Calculations on monoclinic Hf4Si3Ge in P2/m with PET-OMat-S (machine-learned potential) (remark: without LO-TO splitting) yield a top zone-centre optical mode of 354 cm^-1.
With MACE-MPA-0 (machine-learned potential), we obtain for an isolated sheet of SnGeSb4Te8 (both in-plane lattice constants changed by +1%) an E(ε) − E(0) of 1.192 meV atom⁻¹ and a mean in-plane 2D stress (positive = tensile) of 0.796 N/m.